DFT-PBEsol run on Tl2ZrF6(10-10) (#164), d_slab = 5.3 Å finished: E_vac − E_VBM = 7.3 eV
optB88-vdW run on LiAlSe2(010) (#33), d_slab = 12.4 Å finished: E_vac − E_VBM = 6.2 eV
DFT-r2SCAN run on α-OsP4 (P21/c), (010) surface, 9.3 Å film finished: E_vac − E_VBM = 5.6 eV
DFT-HSE06 run on Tl2Te3(010) (#15), d_slab = 6.5 Å finished: E_vac − E_VBM = 4.8 eV